| formula | symmetry | system | theory | electron affinity [eV] |
|---|---|---|---|---|
| YNbN2S | P-6m2 | (11-20) surface, 5.5 Å film | GGA-PBE | 4.3 |